GGA-PBEsol predicts that MgZn5O6 (R3) (+2% biaxial strain in the (0001) plane) has a CBM effective mass of 0.18 m0.
GGA-PBEsol predicts that Ba$_2$SnTiO$_6$ (P4mm, No. 99) (under +3% shear between [001] and [100]) has a CBM effective mass of 0.51 m0.